α-quartz SiO2(0001) with 9.7 F per nm², etch step (*O)2SiF2 + HF(g) → (*O)SiF3 + *OH (HF breaking the Si-O back bond), 1.44 nm² cell | r2SCAN+rVV10 (remark: charges from the smooth valence density) | Bader effective charge of the reacting O atom at the reaction's saddle point: -1.56 e | Bader effective charge of the reacting Si atom at the reaction's saddle point: 3.29 e | Bader effective charge of the reacting F atom at the reaction's saddle point: -0.78 e | Bader effective charge of the reacting H atom at the reaction's saddle point: 0.70 e